First-principles data

Within HSE06, LuScIn2N4 (space group Cmmm) is found to have a calculated energy gap of 1.16 eV. Within PBEsol, NaIF6 (space group #148) (remark: doubtful) is found to have a lattice constant a of 5.617 Å, a unit cell dimension c of 15.40 Å and an average nearest-neighbour interatomic distance of 2.053 Å. MgZn5S4Te2 (space group Cm) was studied in PET-MAD-S 1.6 (machine-learned potential), where its volume equals 23.0 Å³ per atom. Measurements on ZrC (Fm-3m) find a zone-centre TO phonon of 13 THz (zone-centre optical mode, TO and LO not distinguished). rock-salt ZrC (space group Fm-3m) was studied in r²SCAN (remark: without LO-TO splitting), where its top zone-centre optical mode equals 405 cm⁻¹. H2As2ZrO6 (space group P-3) was studied in HSE06+D3, where its volume equals 13.4 Å³ per atom. BaAuSi (space group #187) was studied in PBEsol, where its calculated energy gap equals 0.00 eV. Within LDA, IrIn2 (space group #225) is found to have an enthalpy of formation of -0.18 eV/atom. CaNbNO2 (space group #108) was studied in SevenNet-0 (machine-learned potential), where its enthalpy of formation equals -2.21 eV/atom. Sn3Ge5 (space group Cm) (+2% biaxial strain in the (001) plane) was studied in PBEsol (remark: without LO-TO splitting), where its top zone-centre optical mode equals 247 cm⁻¹. LiCd2GaO4 (space group #121) (on the lattice of LiZn2GaO4) was studied in HSE06, where its calculated minimum direct energy gap equals 2.588 eV. As measured, Sr2GaSbO6 (I4/m) has a = 7.88 Å (tetragonal) and a density of 6.22 g/cm³ (tetragonal). Sr2GaSbO6 (space group #87) was studied in r²SCAN, where its lattice constant a equals 5.535 Å, its unit cell dimension c equals 7.961 Å, its calculated density equals 6.300 g/cm³ and its average nearest-neighbour interatomic distance equals 2.103 Å. Within r2SCAN+SOC, RuCu4 (space group #139) is found to have an enthalpy of formation of 0.14 eV/atom. ScBrI2 (space group #12) (at 6 GPa) was studied in rVV10, where its volume equals 29.6 Å³ per atom. Within PET-OMat-S (machine-learned potential), W3Rh (space group #225) is found to have a single-crystal elastic constant C11 of 243.5 GPa, a single-crystal elastic constant C12 of 270.1 GPa and a single-crystal elastic constant C44 of 125.4 GPa. Within rev-vdW-DF2, Hf2Ge (space group #140) (+3% uniaxial strain along [100]) (remark: doubtful) is found to have a near-Fermi-level density of states (DOS, window half-width ≈ 0.2 eV) of 0.375 states/eV per atom. MgZn4S4Se (space group #160) was studied in LDA, where its electron effective mass equals 0.16 mₑ.